Simulation summary

Formula & Space group & Case & Theory & Remark & Energy of substitution [eV] \\
\hline
Ga3AlP4 & I212121 & In substituting for Al, 1 in 4 & r2SCAN meta-GGA & - & 0.92 \\
CsBrF6 & R-3m & Te substituting for Br, 1 in 4 & PET-OMat-S (machine-learned potential) & - & -5.71 \\
Ga₃InSe₃S & #160 & substitutional Al on the Ga site (AlGa) (next to 1 Ga and 3 S), 1 in 12 & DFT-LDA & doubtful: it includes the strain energy of another functional's geometry & -0.54 \\
SnAu₄Ca₃ & #166 & substitutional In on the Au site (InAu) (14-fold site), 1 in 16 & r2SCAN meta-GGA & - & 0.67 \\
In₆Cu₆La & #12 & substitutional Au on the Cu site (AuCu) (site 1 of 2), 1 in 12 & GGA-PBEsol & - & -0.55 \\
ordered Sr₀.₇₅Ca₀.₂₅Se & #221 & substitutional Ba on the Sr site (BaSr), 1 in 12 & r²SCAN+D3(BJ) & doubtful: it includes the strain energy of another functional's geometry & 0.26 \\
Mg₃Ba₄ & #65 & substitutional Pb on the Mg site (PbMg), 1 in 12 & GGA-PBEsol & - & -1.07 \\
MoTa₇ & #12 & substitutional Hf on the Ta site (HfTa) (next to 8 Ta), 1 in 28 & MACE-MPA-0 (machine-learned potential) & - & 0.43 \\
3R-MoS₂ & #160 & substitutional Ge on the Mo site (GeMo), 1 in 16 & rVV10 & - & 4.77 \\
CuCo₃LaC & #191 & substitutional Ge on the C site (GeC), 1 in 6 & r2SCAN meta-GGA & - & 1.76 \\
Zn₂Ca₂Sr & #12 & substitutional Na on the Sr site (NaSr), 1 in 5 & SOGGA & doubtful: it includes the strain energy of another functional's geometry & 0.34 \\
pyrite-type PtP2 & Pa-3 & Ni substituting for Pt, 1 in 8 & r2SCAN meta-GGA & - & 1.38 \\
Ti₂HfScSb₂ & #107 & substitutional Ta on the Ti site (TaTi), 1 in 10 & r2SCAN meta-GGA & - & 0.47 \\
Au3VSe4 & P-43m & S substituting for Se, 1 in 16 & GGA-PBEsol & - & -0.17 \\
C & #227 & substitutional Se dopant (SeC), 1 in 54 & WC & - & 13.87 \\
Sn₂ZrHfSe₈ & #156 & substitutional Sb on the Sn site (SbSn) (site 1 of 2), 1 in 6 & rVV10 & - & 0.63 \\